Simulation summary

| compound | space group | theory | volume [Å³/atom] |
|---|---|---|---|
| monoclinic In$_{2}$Cu$_{2}$Sr | C2/m | DFT-r2SCAN | 22.6 |